Crystal, Symmetry, System, Method, Remark, Result
rhombohedral LaAlO3, -, zinc interstitial, r2SCAN meta-GGA, this charge state isn't settled, "net atomic charge of Zn from Bader analysis, defect charge state 0 0.89 e"
HfZrO4, P21, "zinc on the zirconium site, ordered alloy", r2SCAN meta-GGA, -, "net atomic charge of Zn from Bader analysis, defect charge state 0 1.40 e; net atomic charge of Zn from Bader analysis, defect charge state -2 1.40 e"